First-principles data

## AgAu₂N [P4/mmm]
HSE06+D3(BJ) results
calculated band gap: 0.63 eV

## HgMgSe₂ [P3m1]
MACE-MPA-0 (machine-learned potential) results
remark: without LO-TO splitting
maximum zone-center phonon frequency (no LO-TO splitting): 248 cm⁻¹